[HSE06] AuAg14Zn (Amm2, orthorhombic), neutral antisite zinc on the silver sublattice (Zn_Ag) (site 1 of 7), calculated in a cell of 32 atoms: electronic DOS in a window of about ±0.4 eV centered on the Fermi energy = 0.226 states/eV per atom